face-centered tetragonal In by r²SCAN (remark: doubtful: it relaxed to a cell whose proportions differ from the given one's by over 8%) => second-order elastic constant C44 0.13 GPa; vs expt.: C44 6.51 GPa (single crystal, 300 K)
Pd2Pt3 (R-3m) by MACE-MPA-0 (machine-learned potential) => second-order elastic constant C44 44.96 GPa
InGa4P2Sb3 (R3m) by PET-OMat-S (machine-learned potential) => second-order elastic constant C44 26.12 GPa
Mg6S3SeTe2 (P3m1) by PET-OMat-S (machine-learned potential) => second-order elastic constant C44 13.14 GPa
Sn3S2Se (P-3m1), at the lattice parameters of Pb3S2Se by DFT-LDA => second-order elastic constant C44 43.01 GPa, Poisson's ratio (Voigt–Reuss–Hill average) 0.225, longitudinal sound velocity vl (polycrystalline) 4.082 km s⁻¹, polycrystalline shear wave velocity 2.431 km s⁻¹, Debye temperature from elastic constants 269.4 K
Zn2HgS3 (P3m1) by MACE-MPA-0 (machine-learned potential) => second-order elastic constant C44 19.52 GPa
GaAlBi2 (P-4m2) by GGA-PBE (remark: doubtful) => second-order elastic constant C44 26.60 GPa, Poisson's ratio (Voigt–Reuss–Hill average) 0.261, longitudinal sound velocity vl (polycrystalline) 3.213 km s⁻¹, polycrystalline shear wave velocity 1.828 km s⁻¹, Debye temperature from elastic constants 187.7 K
Ge9Si (R3m) by SevenNet-0 (machine-learned potential) => second-order elastic constant C44 15.72 GPa, Poisson's ratio (Voigt–Reuss–Hill average) 0.354, estimated Vickers hardness (empirical correlation) 2.401 GPa, longitudinal sound velocity vl (polycrystalline) 3.808 km s⁻¹, polycrystalline shear wave velocity 1.808 km s⁻¹, Debye temperature from elastic constants 212.1 K
Hg2ZnS2Se (P3m1) by PET-OMAD-S (machine-learned potential) => second-order elastic constant C44 17.34 GPa, Poisson's ratio (Voigt–Reuss–Hill average) 0.358, longitudinal sound velocity vl (polycrystalline) 3.447 km s⁻¹, polycrystalline shear wave velocity 1.620 km s⁻¹, Debye temperature from elastic constants 187.6 K
VAlCSi (R3m) by PET-OMat-S (machine-learned potential) => second-order elastic constant C44 87.65 GPa, Poisson's ratio (Voigt–Reuss–Hill average) 0.263, longitudinal sound velocity vl (polycrystalline) 8.047 km s⁻¹, polycrystalline shear wave velocity 4.560 km s⁻¹, Debye temperature from elastic constants 660.2 K
ReNi4 (I4/m) by GGA-PBEsol => second-order elastic constant C44 178.7 GPa, Poisson's ratio (Voigt–Reuss–Hill average) 0.300, longitudinal sound velocity vl (polycrystalline) 5.927 km s⁻¹, polycrystalline shear wave velocity 3.165 km s⁻¹, Debye temperature from elastic constants 472.4 K
Ga5AlAs6 (R3) by GFN1-xTB (tight binding) => second-order elastic constant C44 22.76 GPa, Poisson's ratio (Voigt–Reuss–Hill average) 0.274, estimated Vickers hardness (empirical correlation) 4.411 GPa, longitudinal sound velocity vl (polycrystalline) 4.407 km s⁻¹, polycrystalline shear wave velocity 2.458 km s⁻¹, Debye temperature from elastic constants 284.0 K
ScYAl2As4 (I4/mmm) by SevenNet-0 (machine-learned potential) => second-order elastic constant C44 12.23 GPa, Poisson's ratio (Voigt–Reuss–Hill average) 0.352, longitudinal sound velocity vl (polycrystalline) 5.015 km s⁻¹, polycrystalline shear wave velocity 2.396 km s⁻¹, Debye temperature from elastic constants 289.0 K
In6NP2As3 (P3m1) by MACE-MPA-0 (machine-learned potential) => second-order elastic constant C44 21.71 GPa, Poisson's ratio (Voigt–Reuss–Hill average) 0.337, estimated Vickers hardness (empirical correlation) 3.396 GPa, longitudinal sound velocity vl (polycrystalline) 4.183 km s⁻¹, polycrystalline shear wave velocity 2.073 km s⁻¹, Debye temperature from elastic constants 233.3 K
ilmenite-type ZnGeO3 (R-3) by MACE-MPA-0 (machine-learned potential) => second-order elastic constant C44 20.66 GPa
Al2MnAg (P4/mmm) by PET-OMat-S (machine-learned potential) => second-order elastic constant C44 50.80 GPa, Poisson's ratio (Voigt–Reuss–Hill average) 0.276, longitudinal sound velocity vl (polycrystalline) 5.542 km s⁻¹, polycrystalline shear wave velocity 3.084 km s⁻¹, Debye temperature from elastic constants 416.2 K
Rb5Cl4I (P4/mmm) by PET-MAD-S 1.6 (machine-learned potential) => second-order elastic constant C44 4.49 GPa
BaCaRu2O6 (P4/mmm) by SevenNet-l3i5 (machine-learned potential) => second-order elastic constant C44 50.82 GPa, Poisson's ratio (Voigt–Reuss–Hill average) 0.347, longitudinal sound velocity vl (polycrystalline) 6.041 km s⁻¹, polycrystalline shear wave velocity 2.924 km s⁻¹, Debye temperature from elastic constants 419.1 K
FePtNi6 (P4/mmm) by EAM (force field) => second-order elastic constant C44 116.4 GPa
Li4CS6O (P31m) by MACE-MPA-0 (machine-learned potential) => second-order elastic constant C44 17.73 GPa, Poisson's ratio (Voigt–Reuss–Hill average) 0.276, longitudinal sound velocity vl (polycrystalline) 5.766 km s⁻¹, polycrystalline shear wave velocity 3.210 km s⁻¹, Debye temperature from elastic constants 415.9 K
W2MoN3 (P3m1) by PET-MAD-S 1.6 (machine-learned potential) => second-order elastic constant C44 38.14 GPa
BaAg2Pb (R-3m) by PET-OMat-S (machine-learned potential) => second-order elastic constant C44 10.62 GPa, Poisson's ratio (Voigt–Reuss–Hill average) 0.321, longitudinal sound velocity vl (polycrystalline) 2.501 km s⁻¹, polycrystalline shear wave velocity 1.285 km s⁻¹, Debye temperature from elastic constants 136.8 K
NaAgSe (P4/nmm) by PBE+D3(BJ) => second-order elastic constant C44 14.93 GPa, Poisson's ratio (Voigt–Reuss–Hill average) 0.311, longitudinal sound velocity vl (polycrystalline) 3.512 km s⁻¹, polycrystalline shear wave velocity 1.838 km s⁻¹, Debye temperature from elastic constants 222.3 K
WRu11 (R32) by PET-MAD-S 1.6 (machine-learned potential) => second-order elastic constant C44 124.6 GPa